Computed values

| Crystal | Symmetry | System | Method | Result | experiment |
|---|---|---|---|---|---|
| TiCu | P4/mmm | on the lattice of TiGa | MACE-MPA-0 (machine-learned potential) | second-order elastic constant C44 54.92 GPa; Poisson's ratio (Voigt–Reuss–Hill average) 0.358; polycrystalline longitudinal elastic wave velocity v_l 4.340 km/s; polycrystalline transverse sound velocity 2.043 km/s; Debye temperature from elastic constants 273.4 K | unstrained Cu0.5Ti0.5 (alloy, amorphous): Debye temperature 326 K (calorimetric, melt-spun ribbon, from low-temperature T^3 term, pulse calorimetry); unstrained TiCu (amorphous): Poisson's ratio 0.36 (293 K) |
| cubic Rb3AgCl4 | Pm-3m | - | PBEsol | heat of formation -1.49 eV atom⁻¹ | - |
| trigonal BeCdSSe | P3m1 | - | PBEsol | second-order elastic constant C13 42.73 GPa; second-order elastic constant C33 160.6 GPa; second-order elastic constant C44 23.39 GPa; Poisson's ratio (Voigt–Reuss–Hill average) 0.323; polycrystalline longitudinal elastic wave velocity v_l 4.537 km/s; polycrystalline transverse sound velocity 2.322 km/s | - |
| HfBe7 | P-6m2 | - | PBEsol | mass per unit volume 4.768 g/cm3; mean distance to the closest neighbouring atom 2.288 Å; unit-cell edge length a 5.139 Å; c lattice constant 3.678 Å; average distance from Be to its 12 nearest neighbors 2.461 Å; average distance from Hf to its 12 nearest neighbors 2.540 Å | - |
| B2 CsCl | - | - | PBE | polycrystalline longitudinal elastic wave velocity v_l 3.001 km/s; polycrystalline transverse sound velocity 1.615 km/s; Debye temperature from elastic constants 164.1 K | longitudinal speed of sound 2.809 km/s (CsCl type, 298 K, Hill average from single-crystal constants, ultrasonic pulse), transverse speed of sound 1.594 km/s (CsCl type, 286 K, Hill average from single-crystal constants, ultrasonic pulse), Debye temperature 175 K (from measurements near half the Debye temperature) |
| tetragonal Al3PAs2 | I-4m2 | - | PBEsol | theoretical band gap 1.33 eV | - |
| InAl2PAs2 | I-4m2 | +0.75% biaxial strain in the (001) plane | r2SCAN | conduction-band effective mass 0.15 m0 | - |
| cubic TiNi2Sn | Fm-3m | - | LDA | density of states within about 0.2 eV of the Fermi energy 0.625 states/eV per atom; mean Fermi speed 3.206 10⁵ m/s | - |
| zinc-blende AlAs | F-43m | - | PBEsol | Hill-averaged shear modulus G_H 39.82 GPa; Young's modulus E in the Hill approximation 100.9 GPa; second-order elastic constant C11 107.8 GPa; second-order elastic constant C12 54.16 GPa; second-order elastic constant C44 51.94 GPa | shear modulus 44 GPa, Young's modulus 116 GPa, C11 119 GPa (zincblende, 298 K), C12 57.5 GPa (zincblende), C44 59.5 GPa (zinc blende, 300 K) |
| cubic Cd3Pb | Pm-3m | - | MACE-MPA-0 (machine-learned potential) | heat of formation 0.05 eV atom⁻¹ | - |
| cubic Li3Ca | Pm-3m | - | PBEsol | density of states within about 0.4 eV of the Fermi energy 0.758 states/eV per atom; highest Γ-point phonon frequency of the simulation cell 277.5 cm^-1 | - |
| trigonal AlBP2 | P3m1 | +3% uniaxial strain along [1-100] | PBEsol | polycrystalline longitudinal elastic wave velocity v_l 8.647 km/s; polycrystalline transverse sound velocity 5.180 km/s; Debye temperature from elastic constants 676.1 K | - |